DFT results

Crystal  Space group  Functional  Mean atomic volume [Å³ per atom]
KrF3  P2_1/c  PET-MAD-S 1.6+D3(BJ) (machine-learned potential)  16.8
ScMnSn  Pnma  PET-OMat-S (machine-learned potential)  20.2